DFT results

InAl2F9 (space group P4/mmm) by DFT-PBEsol (remark: doubtful) => density 3.363 g/cm³, lattice constant a 3.852 Å, mean distance from the In site to its 6 nearest neighbours 1.988 Å
orthorhombic LiMgP (space group #62) by DFT-PBEsol (remark: without LO-TO splitting) => top optical phonon 429 cm⁻¹
monoclinic O4RuTa (space group #14) by DFT (r2SCAN) => net moment 0.17 μB per atom
Zr2Si3C3Sn2 (space group R3m) by PET-OMat-S (machine-learned potential) (remark: without LO-TO splitting) => top optical phonon 858 cm⁻¹